With HISS, we obtain for Sn incorporated on the Si sublattice next to a Si vacancy (SnSi–VSi) in α-quartz SiO$_2$ in P3$_2$21 (N↑ − N↓ equivalent to 0 μB at q = -2 and 1 μB at q = -3) (remark: the same atoms are lower as another defect; a lower electronic state was found; it has rearranged away from the named sites; one charge is never the lowest (negative U); an unsure charge correction; one vibration describes it poorly; the carrier changes its orbital on the way; such barriers missed their lab check, and real ones can be far lower) a classical electron capture barrier at charge -2 from the configuration coordinate diagram of 1.53 eV. With r2SCAN+rVV10, we obtain for P incorporated on the Te sublattice (PTe) in cubic Cd1 Mg3 Te4 in P$\bar{4}$3m (alloy with an ordered atomic arrangement) a shortest P–Mg separation, defect charge +1 of 2.49 Å, a displacement of P from the lattice site in charge state +1 of 1.00 Å, a shortest P–Cd separation, defect charge 0 of 2.54 Å and a displacement of P from the lattice site in charge state 0 of 0.12 Å. With r2SCAN + Landauer transport, we obtain for the CsCl-type IrAl(110) / one sheet of graphene / CsCl-type IrAl(110) junction (bottom to top, 4:10:4 surface-cell match, max strain 1.4%, close-packed rows of each layer rotated 6° then 6° from the layer below, zigzag rows for the sheet) (remark: this method missed its lab check on sharp joins of pure metals; an idealized interface) a resistance–area product (RA) of 149 fΩ m², a mean electron reflectivity of 97.8 % and a Landauer conductance per unit cross-sectional area of 0.006550 ×10¹⁵ S/m². Calculations on Co incorporated on the Hf sublattice (CoHf) in Hf1 O4 Zr1 in Pc (polar orthorhombic phase, Hf and Zr in alternate (001) planes, charge +1, spin 1, about C1 symmetry, nucleus: Co with 6 O at 1.85 to 1.95 Å, part of the defect and with the most spin) with r2SCAN on HSE06 geometries (remark: a lower, rearranged state exists; the ground state is unsure) yield a spin density integrated over the atom's Voronoi cell of 0.972 electrons. Calculations on a single interstitial Ir atom in a-CaMgSi$_2$O$_6$ (total cell charge 0, mean over cells of the lowest-energy site) with DFT (r2SCAN) (remark: a learned potential made the glass) yield a Bader partial charge of iridium of -0.29 e and a N↑ − N↓ of 1 μB. Calculations on Sc on Al's site next to a vacancy of Al in wurtzite AlN in P63mc (in its lowest form at each charge) with hybrid DFT (HSE06) (remark: not checked against measurements) yield a defect level E(-1/-2) − E$_v$, hydrostatic strain with ΔV/V₀ = -1.5% of 2.441 eV, a defect level E(-1/-2) − E$_v$, hydrostatic strain with ΔV/V₀ = +1.5% of 2.396 eV, a CTL (-1/-2) referenced to the valence band edge, -2% in-plane biaxial strain on (001) of 2.693 eV, a CTL (-1/-2) referenced to the valence band edge, +2% in-plane biaxial strain on (001) of 2.128 eV, a CTL (-1/-2) from the valence band edge at -1% strain, [100] uniaxial loading, most favourable orientation of 2.462 eV and a CTL (-1/-2) from the valence band edge at +1% strain, [100] uniaxial loading, most favourable orientation of 2.358 eV. Calculations on the gas-phase protolysis SiBr2Cl2 + HCl → SiBrCl3 + HBr with PW6B95-D3(BJ)//ωB97X-D3(BJ) yield an enthalpy change from reactants to products at 298 K of -5.9 kJ/mol. With DFT (r2SCAN), we obtain for an O atom (bonded to 1 Ga and 2 Zn; 3.10 Å from the defect) at an O vacancy holding one H (charge -1; as H on metal; the missing O was bonded to 1 In, 1 Ga and 1 Zn; nearest metals In at 1.9 Å, Ga at 2.0 Å, Zn at 2.4 Å, In at 2.5 Å and Ga at 3.0 Å) in amorphous In-Ga-Zn oxide (In:Ga:Zn = 3:2:1) (remark: not checked against measurements; a learned potential made the glass; it may ionize in a larger cell; metals trap two of the electrons, and in HSE06 such forms are almost never as stable as charge +1; includes a lasting rearrangement of the glass; without the cell's charged background, about 0.2 eV higher per unit of positive charge; with the core hole its sign may differ) an O 1s binding energy shift in the initial-state approximation, relative to the O mean in the pristine film of -0.22 eV and an initial-state chemical shift of the O 1s XPS binding energy from the same atom's defect-free value of 0.06 eV. Calculations on gaseous Ru(allyl)2(CO)2 (name: bis(allyl)dicarbonylruthenium) with G0W0@ωB97X-D3(BJ)//ωB97X-D3(BJ) (remark: not checked against measurements) yield an ionization energy of occupied level 1, counted from the highest, degenerate levels grouped of 8.4 eV, an ionization energy of occupied level 2, counted from the highest, degenerate levels grouped of 8.5 eV, an ionization energy of occupied level 3, counted from the highest, degenerate levels grouped of 8.7 eV, an ionization energy of occupied level 4, counted from the highest, degenerate levels grouped of 9.2 eV, an ionization energy of occupied level 5, counted from the highest, degenerate levels grouped of 9.6 eV and an ionization energy of occupied level 6, counted from the highest, degenerate levels grouped of 10.9 eV. Calculations on an O atom (bonded to 2 In and 1 Zn; to 2 In and 2 Zn without the defect; 3.46 Å from the defect) at interstitial H (charge -1; as a hydroxyl; nearest metals Zn at 2.4 Å, In at 2.5 Å, Zn at 2.6 Å, In at 2.8 Å and In at 3.1 Å) in amorphous In-Zn oxide (In:Zn = 2:1) with LAK on r2SCAN geometries (remark: such values missed their lab check; a learned potential made the glass; metals trap two of the electrons, and in HSE06 such forms are almost never as stable as charge +1; includes a lasting rearrangement of the glass) yield a C_Q(¹⁷O) of 3.73 MHz. Calculations on the reaction Sn(acnac)* + F* + Hacnac(g) → Sn(acnac)2* + HF(g) (acnac = 4-iminopent-2-en-2-olate) at a top Sn atom (originally bonded to 5 O and 1 F) on fluorinated (110) face of rutile-phase SnO$_2$ carrying 9.3 fluorine atoms per square nanometer (1.29 nm^2 surface supercell) with rev-vdW-DF2//r2SCAN+rVV10 (remark: not checked against measurements; a state may be metastable; crowded by its periodic images; sensitive to the slab's thickness) yield an energy change on ligand uptake of 0.47 eV. With HSE06 ΔSCF on r2SCAN+rVV10 geometries, we obtain for a C atom (in a molecule with no bond to the surface; bonded to 3 C and Ru; one of 3 alike) of intact adsorbed (2,4-dimethylpentadienyl)(ethylcyclopentadienyl)ruthenium on hydroxylated α-Al2O3(0001), with 15.3 bridging OH per nm² (coverage 0.73 per nm²) (remark: its lab check passed, but had no case like this) a binding energy E$_b$ of the carbon 1s level with respect to the vacuum level of the surface without adsorbates (calibrated to one measured line) of 289.50 eV. With DD-PBE0 on HSE06 geometries, we obtain for Mn incorporated on the Ga sublattice next to a Ga vacancy (MnGa–VGa) in Ga1 N1 (charge -2, spin 3/2, about Cs symmetry, nucleus: N with 1 Mn at 1.72 Å and 2 Ga at 1.94 Å, 1.72 Å from the atom with the most spin) (remark: may be spin-contaminated) a ¹⁴N Fermi contact hyperfine constant of -7.68 MHz, a nitrogen-14 anisotropic hyperfine parameter (A∥ − a)/2 of -3.32 MHz, a quadrupolar coupling constant C$_Q$ for nitrogen-14 of -1.02 MHz and a spin density integrated over the atom's Voronoi cell of -0.273 electrons. With RPBE on r2SCAN geometries, we obtain for an extra Ru atom in amorphous Ta50N32O18 (relaxed from the largest voids, mean over sites) (remark: the same calculation in r2SCAN missed its lab check; a learned potential made the glass; an estimate, as the glass settled further at some sites; other atoms move most in some hops; the glass settled further at some sites; single hops understate the barrier to diffusion) a solution energy at the saddle point of the lowest-barrier hop, relative to bulk Ru of 2.44 eV. Calculations on La incorporated on the Hf sublattice next to Y incorporated on the Hf sublattice (LaHf–YHf) in zircon-type HfSiO$_4$ (charge 0, spin 1, about C1 symmetry, nucleus: La with 8 O at 2.29 to 2.48 Å, part of the defect, 4.84 Å from the atom with the most spin) with PBEsol on HSE06 geometries (remark: the defect's images may have set the spin's place; the isotropic part lacks core polarization) yield an A$_{iso}$(¹³⁹La) of 5.59 MHz and an axial component T of the ¹³⁹La A-tensor (A∥ = a$_{iso}$ + 2T) of 19.1 MHz. With hybrid DFT (HSE06), we obtain for Pt incorporated on the In sublattice (PtIn) in monoclinic Al7 In1 N8 in Cm (alloy with an ordered atomic arrangement) (remark: spin-orbit coupling matters here, and is left out; less sure for a partly filled d or f shell; the host's gap may be too narrow) an ε(−1/−2) − E$_v$ of 3.53 eV, an E$_c$ − ε(−1/−2) of 1.01 eV, an ε(−2/−3) − E$_v$ of 4.14 eV and an E$_c$ − ε(−2/−3) of 0.40 eV. With RPBE, we obtain for tungsten diffusion along the (001) Σ5 twist boundary in fcc Rh (remark: the same calculation in r2SCAN missed its lab check) an activation energy for diffusion along [310] (including any defect formation energy) of 2.17 eV, an activation energy for diffusion along [$\bar{1}$30] (including any defect formation energy) of 2.15 eV, a minimum activation energy over directions, referenced to bulk diffusion of -1.76 eV and a minimum Q$_{gb}$ plus segregation energy, relative to lattice diffusion of -1.91 eV. Calculations on Sb on Nb's site in NbN in P-6m2 with RPBE on r2SCAN geometries (remark: not checked against measurements) yield a solution energy of Sb relative to bulk Sb and bulk Nb of 5.29 eV. Calculations on the elementary step HCO* → CH* + O* on the Si-terminated (110) surface of Mo$_3$Si at a preadsorbed Si coverage of 17.7 nm⁻² (cell cross-section 1.35 nm^2) with harmonic transition-state theory on r2SCAN+rVV10//rev-vdW-DF2 (remark: the same calculation in rev-vdW-DF2 missed its lab check on clean surfaces' barriers; the surface itself rearranges; the search may have missed a lower arrangement of the layer) yield a base-10 logarithm of the forward reaction rate constant in s⁻¹ at 200 °C of 8.4, a base-10 logarithm of the forward reaction rate constant in s⁻¹ at 300 °C of 9.2 and a base-10 logarithm of the forward reaction rate constant in s⁻¹ at 400 °C of 9.8. With hybrid DFT (HSE06), we obtain for Mg on S's site in free-standing monolayer 2H-MoS2 (remark: not checked against measurements) a charge-neutral formation energy using hcp magnesium and alpha-sulfur as chemical-potential references of 2.64 eV. With DFT (LDA), we obtain for the ZrSSe-on-SnSe$_2$ bilayer with the ZrSSe layer ordered S-Zr-Se upward, in the intermediate stacking midway between AbC AcB and AbC BaC (stacking listed bottom to top, anions in uppercase, layers strained to a common in-plane lattice constant) (remark: not checked against measurements) a total energy relative to the AbC AcB stacking of 2.96 meV per unit cell, a spacing of the atomic planes bounding the van der Waals gap of 2.965 Å and an out-of-plane potential difference (top minus bottom, in vacuum) of -161.2 mV. Calculations on a vacuum-separated ZrO$_2$ (111) slab containing 6 cation layers and constructed from the monoclinic structure (space group P21/c) (no surface passivation, Sr incorporated on Zr sites of the uppermost cation layer, 1 per 49 Å² cell along with 1 oxygen vacancy) with LDA on r2SCAN+rVV10 geometries (remark: not checked against measurements) yield an E$_{sol}$ vs. SrO (rock salt, consumed) and ZrO$_2$ (monoclinic, released) of -0.563 eV per Sr and a vacuum-level step change ΔΔE_vac (doped minus undoped, dopant side minus opposite side) of -0.35 eV. With DFT (r2SCAN), we obtain for an O atom (bonded to 3 Ga; 2.84 Å from the defect) at interstitial H (charge +1; as a hydroxyl; nearest metals Ga at 2.3 Å, Ga at 2.4 Å, Ga at 2.5 Å, Ga at 2.6 Å and Ga at 3.4 Å) in a-GaZnO (Ga:Zn = 5:1) (remark: not checked against measurements; a learned potential made the glass; includes a lasting rearrangement of the glass; without the cell's charged background, about 0.2 eV higher per unit of positive charge; with the core hole its sign may differ) an O 1s binding energy shift in the initial-state approximation, relative to the O mean in the pristine film of 0.64 eV and an initial-state chemical shift of the O 1s XPS binding energy from the same atom's defect-free value of 0.16 eV. Calculations on the aqueous cleavage of the Si-Ge bond of Si(GeH3)(OH)2-GeH3 (a cluster model of SiGe) by F⁻ (4 further explicit waters, etchant at 1 mol/L, associative path) with r2SCAN-D4/SMD//B3LYP-D4 (remark: this method missed its lab check) yield a reactant-complex free energy at 25 °C, referenced to the free reactants of 1.7 kJ/mol, a free energy of the Si–F bond-forming transition state TS1 relative to the isolated reactants at 25 °C of 26.4 kJ/mol, a Gibbs free energy of the first intermediate (adduct) relative to the separated reactants at 25 °C of 14.1 kJ/mol, a ΔG‡(TS2) with respect to the separated reactants for Si–Ge bond scission at 25 °C of 20.5 kJ/mol, a free energy of intermediate 2, with the bond cleaved and a new group on the centre, relative to the isolated reactants at 25 °C of -6.2 kJ/mol and a G$_{rel}$ of the 3rd TS (H transfer, T = 25 °C, zero at separated reactants) of -2.3 kJ/mol.